## Zr3Pt2RuZn3 (P-62m)
r²SCAN+SOC results
energy of formation: -0.73 eV per atom

## LiYAg2P2 (P-3m1)
vdW-DF2 results
remark: doubtful: it includes the strain energy of another functional's geometry
energy of formation: -0.56 eV per atom

## ordered LiTa<sub>0.5</sub>Nb<sub>0.5</sub>O<sub>3</sub> (No. 1)
DFT-PBEsol results
energy of formation: -2.65 eV per atom

## YRu<sub>2</sub>GeP (No. 107)
PET-OMat-S (machine-learned potential) results
energy of formation: -0.87 eV per atom

## ordered AlCuSTe<sub>0.5</sub>Se<sub>0.5</sub> (No. 8)
DFT-HSE06 results
energy of formation: -0.64 eV per atom

## Ge<sub>13</sub>C (No. 119)
PET-OMat-S (machine-learned potential) results
energy of formation: 0.19 eV per atom

## Ba3Mg2Cu2Bi4 (P-3m1)
DFT (LDA) results
remark: doubtful: it includes the strain energy of another functional's geometry
energy of formation: -0.59 eV per atom

## V<sub>2</sub>WTi<sub>2</sub> intermetallic (No. 166)
SevenNet-l3i5 (machine-learned potential) results
energy of formation: -0.10 eV per atom

## RuB<sub>2</sub> (ruthenium boride) (No. 59)
PET-OMAD-S (machine-learned potential) results
energy of formation: -0.32 eV per atom

## Mg<sub>3</sub>GaC (magnesium gallium carbide) (No. 221)
SevenNet-l3i5 (machine-learned potential) results
energy of formation: 0.09 eV per atom

## Li<sub>2</sub>Te (lithium telluride) (No. 129)
PBEsol+D3 results
energy of formation: -1.03 eV per atom
measured: Li2Te (Fm-3m): formation enthalpy = -355.64 kJ/mol (298.15 K)

## Cs2AgPbF6 (Fm-3m)
SevenNet-l3i5 (machine-learned potential) results
energy of formation: -2.25 eV per atom

## Ba<sub>2</sub>SrSeO<sub>6</sub> (No. 225)
AM05 results
energy of formation: -2.20 eV per atom

## SrCu<sub>3</sub>O<sub>4</sub> (strontium copper oxide) (No. 123)
DFT-HSE06 results
remark: doubtful
energy of formation: -1.20 eV per atom

## MgLuYAl intermetallic (No. 216)
DFT (LDA) results
energy of formation: -0.28 eV per atom

## In<sub>2</sub>ZrBr<sub>6</sub> (indium zirconium bromide) (No. 164)
vdW-DF3-opt2 results
energy of formation: -1.37 eV per atom

## CsKLiSb (cesium potassium lithium antimonide) (No. 160)
DFT-r2SCAN results
energy of formation: -0.55 eV per atom

## TaWTi2C4 (P3m1)
r²SCAN+SOC results
energy of formation: -0.28 eV per atom

## In<sub>5</sub>AlN<sub>6</sub> (indium aluminum nitride) (No. 156)
r²SCAN+rVV10 results
energy of formation: -0.34 eV per atom

## Li<sub>4</sub>ZnN<sub>2</sub> (lithium zinc nitride) (No. 166)
DFT-PBEsol results
energy of formation: -0.45 eV per atom

## AgNbO<sub>3</sub> (silver niobium oxide) (No. 99)
DFT-HSE06 results
energy of formation: -1.99 eV per atom

## Ga<sub>4</sub>Al<sub>3</sub>Sb<sub>4</sub>As<sub>3</sub> (No. 160)
DFT (LDA) results
remark: doubtful: it includes the strain energy of another functional's geometry
energy of formation: -0.21 eV per atom

## CaMg<sub>5</sub>Bi<sub>4</sub> intermetallic (No. 164)
DFT-r2SCAN results
energy of formation: -0.51 eV per atom

## Ta2WMoC2 (Pm)
DFT-r2SCAN results
energy of formation: -0.41 eV per atom

## Ag<sub>3</sub>TaS<sub>3</sub>Se (No. 160)
DFT-PBEsol results
energy of formation: -0.47 eV per atom

## K<sub>2</sub>CdBr<sub>3</sub>Cl (No. 8)
DFT-r2SCAN results
energy of formation: -1.73 eV per atom

## HgIn4P4Se (R3m)
WC results
remark: doubtful: it includes the strain energy of another functional's geometry
energy of formation: -0.24 eV per atom

## Cd<sub>2</sub>HgBe<sub>2</sub>S<sub>5</sub> (cadmium mercury beryllium sulfide) (No. 160)
DFT-HSE06 results
energy of formation: -0.68 eV per atom

## In<sub>4</sub>BNP<sub>4</sub> (No. 8)
PET-OMAD-S (machine-learned potential) results
energy of formation: -0.06 eV per atom

## KPtO<sub>6</sub>I (No. 149)
DFT (LDA) results
energy of formation: -1.13 eV per atom

## NaLi2AsBr6 (R-3)
MS1 results
energy of formation: -1.21 eV per atom

## Ta<sub>4</sub>Cu intermetallic (No. 69)
DFT-HSE06 results
energy of formation: 0.08 eV per atom